First-principles data

When ordered MoS0.5Te1.5 (Pmn2_1) is calculated with rVV10, the average volume per atom is 25 Å3/atom. We ran HSE03 on Al6CoRh2Ru3(001) (Immm) (18.8 Å slab) and found that its calculated bandgap energy is 0.0 eV. When an In dopant on a Pd site in PdTiSi (Pnma) (sublattice concentration 1/16) is calculated with HSE06, the calculated energy gap between occupied and unoccupied states is 0.000 eV. We ran r2SCAN on Mo substituting for Re in ReO2F3 (P21/c) (1 in 8) and found that its net spin magnetisation per cell is 1 Bohr magnetons and its maximum local spin moment is 0.760 Bohr magnetons. We ran r2SCAN on the (001) surface of Ba2In2O5 (C2/m) (17.8 Å film) and found that its surface energy per unit area is 1.1 J/m2. When AlFeMnMo(110) (F-43m) (8.2 Å slab) is calculated with rev-vdW-DF2 (remark: doubtful: it includes the strain energy of another functional's geometry), the surface energy per unit area is 2.9 J/m2. We ran r2SCAN+SOC on a Nb dopant on a Ta site (12-fold site) in Ta3B2 (P4/mbm) (sublattice concentration 1/24) and found that its DOS near EF (about ±0.4 eV) is 0.272 states/eV per atom. When a (11-20)-cut slab of PtCo3Rh (t ≈ 8 Å, outermost Rh atoms replaced with Cu) is calculated with HISS, the calculated bandgap energy is 0.0 eV.